| formula | symmetry | system | functional | result |
|---|---|---|---|---|
| Ni3Sn-type InTi3 | - | - | MS-B86bl | density of states within about 0.4 eV of the Fermi level 1.185 states/eV per atom |
| Al7Ti4Ge | C2 | long dopant–dopant distance | DFT-r2SCAN | density of states within about 0.4 eV of the Fermi level 0.464 states/eV per atom; interaction energy of the pair (negative for attraction) 0.096 eV |
| Al2InPd8 | P-1 | - | DFT-HSE06 | density of states within about 0.4 eV of the Fermi level 0.279 states/eV per atom |
| Bi3SeS3 | P21/m | - | DFT (LDA) | density of states within about 0.4 eV of the Fermi level 0.331 states/eV per atom |
| NiPt2Fe9 | P4/mmm | Fe_Ni^{0} center, supercell size: 48 atoms | DFT-r2SCAN | density of states within about 0.4 eV of the Fermi level 0.759 states/eV per atom; spin polarisation near the Fermi level -66.68 %; net spin moment of the cell 110.2 μB; largest spin moment on one atom 3.003 μB |
| Sn4NiPd2 | R-3m | Ga_Sn center (7-fold site), site fraction 1/16 | rev-vdW-DF2 | density of states within about 0.4 eV of the Fermi level 0.382 states/eV per atom |
| GaLa5Se4 | I4/m | Br_Se center, site fraction 1/12 | BEEF-vdW | density of states within about 0.4 eV of the Fermi level 0.629 states/eV per atom |
| Ba2CuO4 | I4/mmm | Co substituting for Cu, 1 in 5 | DFT-PBEsol | density of states within about 0.4 eV of the Fermi level 0.576 states/eV per atom; spin polarisation near the Fermi level -23.88 %; net spin moment of the cell 3.179 μB; largest spin moment on one atom 1.651 μB |